r2SCAN and HSE06 gives Cu$_2$Mg(PO$_4$)$_2$ (space group P1, #1) a highest polar LO phonon frequency of 1203 1/cm. r2SCAN+U and HSE06 predicts that Sr$_2$ScMoO$_6$ (space group P2$_1$/c, #14) has a highest polar LO phonon frequency of 770 1/cm.